Computed values

r2SCAN+rVV10 predicts that Al(OH)₂Br·2H₂O [#15] has a net magnetization of 0.00 μ_B/atom.
PBE gives Sc₂TiPdPt₄ [#123] a theoretical density of 13.00 g cm⁻³, a cohesion energy of 5.93 eV/atom and an electronic DOS g(E_F) of 0.65 per eV per atom.
r2SCAN+U predicts that Ba₃Fe₂O₇ [#63] has a theoretical density of 6.31 g cm⁻³, a formation energy with respect to competing phases of 24 meV/atom and an electronic DOS g(E_F) of 0.11 per eV per atom.
r2SCAN predicts that TlLu(SeO₄)₂ [#164] has a theoretical density of 5.11 g cm⁻³ and a cohesion energy of 4.32 eV/atom.
r2SCAN gives LiYb₂ZnSnSb [#156] (spin-paired calculation) a formation energy per atom of -0.80 eV/atom.
r2SCAN predicts that Pd₂Th₃O₈ [#139] has a formation energy per atom of -3.00 eV/atom.
r2SCAN gives zinc pyrosulfate [#5] a cell volume per atom of 14.9 A^3/atom.
r2SCAN+rVV10 predicts that Ac₆PtI₁₀ [#2] has a theoretical density of 6.06 g cm⁻³ and a cohesion energy of 4.16 eV/atom.
r2SCAN+rVV10 predicts that YbLu₂Te₄ [#10] has a formation energy per atom of -1.63 eV/atom.
r2SCAN+rVV10 predicts that Y₂ScH₃Te₃ [#194] has a calculated smallest valence-to-conduction band separation at the same k-point of 1.56 eV.
r2SCAN+D4 gives C5H6S2Cl2 [P21/m] a formation energy per atom of -0.14 eV/atom.
r2SCAN gives GdBi₂O₄Br [#123] a formation energy per atom of -2.13 eV/atom.
r2SCAN gives K₂AgCuF₆ [#225] a formation energy per atom of -2.24 eV/atom.
r2SCAN predicts that CuSiS [P-3m1] has a net magnetization of 0.00 μ_B/atom.
PBE predicts that plumbous iodide [#205] has a formation energy per atom of -0.61 eV/atom. In experiments on PbI2 (trigonal, P-3m1), the formation enthalpy is -175.5 kJ/mol (298 K).
r2SCAN+rVV10 predicts that EuInBS₄ [#82] has a cell volume per atom of 20.8 A^3/atom.
r2SCAN predicts that Ba₂SnTe₄ [#121] has a cell volume per atom of 41.5 A^3/atom.
PBE predicts that MnRhGe [#62] has a theoretical density of 8.66 g cm⁻³, a formation energy with respect to competing phases of 33 meV/atom, a cohesion energy of 4.78 eV/atom and an electronic DOS g(E_F) of 0.43 per eV per atom.
r2SCAN gives CoTcO₃ [#161] a cell volume per atom of 10.5 A^3/atom.
r2SCAN gives lithium metaborate [#21] a bulk modulus of 186 GPa.
PBE predicts that Er₂CuGa₆ [#225] has a theoretical density of 8.07 g cm⁻³, a formation energy with respect to competing phases of 52 meV/atom and an electronic DOS g(E_F) of 0.43 per eV per atom.
r2SCAN predicts that AcBiTe [#139] has a net magnetization of 0.00 μ_B/atom.
an optimally tuned hybrid with spin-orbit coupling gives Mg3PoSe2 [I-4m2] a calculated band-gap energy of 2.33 eV.
r2SCAN gives YHgTl [#164] a calculated band-gap energy of 0.00 eV.